NbMoTi6 (P4/mmm) by LDA (remark: doubtful: it includes the strain energy of another functional's geometry) => energy of formation 0.08 eV per atom
Pb2SnHg2Te5 (R3m) by HSE06 (remark: doubtful: it includes the strain energy of another functional's geometry) => energy of formation -0.26 eV per atom
AlPO4 (Cmcm) by SevenNet-l3i5 (machine-learned potential) => energy of formation -2.56 eV per atom [measured: AlPO4 (phase not stated): formation enthalpy -1733.8 kJ/mol (single crystal, 298 K)]
ordered Cd0.6Hg0.4S0.6Te0.4 (I-4m2, no. 119) by vdW-DF3-opt1 => energy of formation -0.37 eV per atom
BaIn4Bi2 (C2/m, no. 12) by PET-OMAD-S (machine-learned potential) (remark: doubtful: it relaxed to a cell whose proportions differ from the given one's by over 8%) => energy of formation -0.26 eV per atom
ZrTiIr (Imma, no. 74) by r²SCAN => energy of formation -0.86 eV per atom
Sc2Ti2ReAl3 (I-4m2, no. 119) by r2SCAN+rVV10 (remark: doubtful: it includes the strain energy of another functional's geometry) => energy of formation -0.43 eV per atom
AuAg (Pm-3m) by RPA@r2SCAN (remark: doubtful: it includes the strain energy of another functional's geometry) => energy of formation -0.01 eV per atom [measured: Ag0.5Au0.5 (alloy, Fm-3m): formation enthalpy -0.95 kcal/mol (solid solution)]
ordered Al0.25Ga0.75P0.5As0.5 (R3m, no. 160) by PBEsol => energy of formation -0.38 eV per atom
VPd6In (P4/mmm, no. 123) by r²SCAN => energy of formation -0.40 eV per atom
MgSiS3 (C2/c, no. 15) by HSE06 (remark: doubtful: it includes the strain energy of another functional's geometry) => energy of formation -0.99 eV per atom
Ti3Ru2Ga3 (P-62m, no. 189) by MACE-MPA-0 (machine-learned potential) => energy of formation -0.52 eV per atom
Co2PtNiSi4 (Amm2) by r²SCAN => energy of formation -0.40 eV per atom
Ca2AgAuAs2 (P-6m2, no. 187) by PBEsol => energy of formation -0.82 eV per atom
Mn4CuC2As (P-6m2, no. 187) by BEEF-vdW => energy of formation -0.01 eV per atom
RuPd4IrSi3 (Amm2) by N12 => energy of formation -0.67 eV per atom
Au4Ag2In3 (C2/m, no. 12) by TM (remark: doubtful: it relaxed to a cell whose proportions differ from the given one's by over 8%) => energy of formation -0.13 eV per atom
LiZrPdAl (P-43m, no. 215) by MACE-MPA-0 (machine-learned potential) => energy of formation -0.48 eV per atom
FePt2Co6 (C2/m, no. 12) by HSE06 (remark: doubtful: it includes the strain energy of another functional's geometry) => energy of formation -0.22 eV per atom
boron carbide (B13C2) by SCAN+rVV10 => energy of formation -0.10 eV per atom
LaPt12B6 (R-3m, no. 166) by LDA (remark: doubtful: it includes the strain energy of another functional's geometry) => energy of formation -0.32 eV per atom
ZrCr2B4 (Immm) by PBEsol => energy of formation -0.61 eV per atom
Rh7Li (Fm-3m) by PBEsol => energy of formation -0.04 eV per atom
TaCoSi (F-43m) by PET-OMat-S (machine-learned potential) => energy of formation -0.60 eV per atom